Calculated properties

We ran PBEsol on rock-salt MgO with 4 Zn for Mg in 16 formula units (one quasi-random cell, stress-free) (remark: not checked against measurements) and found that its energy relative to 0.75 rock-salt MgO + 0.25 wurtzite ZnO is 47.5 meV per formula unit.